Simulation summary

Within GGA-PBEsol, the point defect Bi_Si (site 4 of 5) in ordered Sn0.25Si1.25Ge0.5C in P3m1 (1 out of 15) is found to have a lattice constant a of 3.428 Å, a mean distance from the doped site to its 4 nearest neighbours of 2.489 Å and a change in volume per atom of 3.830 %.

Within PBE0@PBE, a sheet of Al4Ga2Se5S is found to have an electron affinity of 3.3 eV.